formula	symmetry	method	result
Ga1 Ge1 Rb1 Se3	Cmcm	r2SCAN+rVV10	band centre from the valence band top (filled shells, Ge 4s) -6.73 eV; electrons per atom (filled shells, Ge 4p) 1.8; electrons per atom (filled shells, Se 4p) 4.6; band centre from the valence band top (filled shells, Se 4p) -3.06 eV
B1 Cl18 Rb4 Zr6	C2/m	r2SCAN+rVV10	band centre from the valence band top (filled shells, Cl 3p) -4.19 eV
CuVP2S6	P1	r2SCAN+rVV10	band centre from the valence band top (filled shells, S 3p) -3.34 eV
Cl8 K2 Pb3	C2/m	r2SCAN+rVV10	band centre from the valence band top (filled shells, Cl 3p) -1.65 eV
Mn1 Na1 Pa1 Se4	Imma	r2SCAN+rVV10	band centre from the valence band top (filled shells, Se 4p) -2.40 eV
Hg1 Pu1 Rb1 Te3	P21/m	r2SCAN+rVV10	band centre from the valence band top (filled shells, Pu 5f) -0.95 eV; electrons per atom (filled shells, Te 5s) 1.7; band centre from the valence band top (filled shells, Te 5s) -10.93 eV; electrons per atom (filled shells, Te 5p) 4.6; band centre from the valence band top (filled shells, Te 5p) -2.19 eV
Ba1 Ga2 Ge1 S6	P1	DFT (r2SCAN)	band centre from the valence band top (filled shells, Ge 4s) -9.73 eV; electrons per atom (filled shells, Ge 4p) 2.2; electrons per atom (filled shells, S 3p) 4.7; band centre from the valence band top (filled shells, S 3p) -1.96 eV
Cs3 I6 U1	P42/m	r2SCAN+U	band centre from the valence band top (filled shells, I 5p) -2.40 eV